Calculations on InAsSe (Pbam) with HSE06 hybrid DFT yield a calculated least direct gap of 1.38 eV.